Simulation summary

compound & symmetry & functional & wavelength (dip in reflectance) [nm] & reflectance (dip in reflectance) [%] \\
\hline
Zn$_{13}$Mo & C2/m & r²SCAN & 690 & 58 \\
Heusler GaTaCo$_2$ & - & r²SCAN & 490 & 49 \\
PrRuSi2 & P21/m & r²SCAN & 460 & 41 \\
NbTa$_7$ & I4/mmm & r²SCAN & 550 & 36 \\
Al$_6$RhBa & P4/mmm & r²SCAN & 530 & 47 \\
Th$_5$NiSe$_4$ & I4/m & r2SCAN+rVV10 & 430 & 27 \\
Cu$_4$Sr$_2$GeSi$_3$ & P-4m2 & r²SCAN & 450 & 28 \\
Li4Ga & R-3m & r²SCAN & 460 & 36 \\
Cu$_2$Li$_3$Ge$_2$ & R-3m & r²SCAN & 510 & 34 \\
Fe$_3$HfB$_2$ & P6/mmm & r²SCAN & 420 & 45 \\
AgCuYCa & F-43m & r²SCAN & 400 & 28 \\
InNiCo$_2$C & P4/mmm & r²SCAN & 390 & 33 \\
Ru$_2$ZrSc & Fm-3m & r²SCAN & 440 & 45 \\
Sn$_4$In$_5$Mg & P4/mmm & r²SCAN & 550 & 84 \\
RhLaAs & I4$_1$md & r²SCAN & 740 & 48 \\
Sc2PdAu & Fm-3m & r²SCAN & 490 & 20 \\
Zn$_3$Rh$_2$Ca & P6/mmm & r²SCAN & 450 & 44 \\
Sr4Au2O & I4/mmm & r²SCAN & 400 & 7 \\
Cu$_2$CaBa$_2$ & P4/mbm & r²SCAN & 410 & 43 \\
CoTi$_6$Se$_2$ & P-62m & r²SCAN & 470 & 48 \\
AlZn$_4$La$_2$Si$_3$ & P-4m2 & r²SCAN & 400 & 54 \\
SnZn$_3$Zr$_2$ & Fmmm & r²SCAN & 480 & 42 \\
Sc$_4$CaS$_6$ & Cmcm & r²SCAN & 680 & 6 \\
La2Pt3Zn4In & P-4m2 & r²SCAN & 440 & 43 \\